monoclinic CdZn<sub>3</sub>Te<sub>4</sub> (#8), at a pressure of 12 GPa; PBE (remark: doubtful); average Te-site bond length (4 nearest neighbors) 2.617 Å
monoclinic Mg<sub>3</sub>CdZn<sub>2</sub>Te<sub>6</sub> (#6); r²SCAN; average Te-site bond length (4 nearest neighbors) 2.757 Å
monoclinic ZnTeCl (#11); r2SCAN+D3(BJ); average Te-site bond length (4 nearest neighbors) 2.800 Å
orthorhombic MgTeO<sub>4</sub> (#63); PBEsol (remark: doubtful); average Te-site bond length (4 nearest neighbors) 1.838 Å
monoclinic Cd<sub>3</sub>ZnTe<sub>4</sub> (#8); LDA; average Te-site bond length (4 nearest neighbors) 2.739 Å
monoclinic NaHTeO<sub>4</sub> (#14); r²SCAN; average Te-site bond length (4 nearest neighbors) 1.834 Å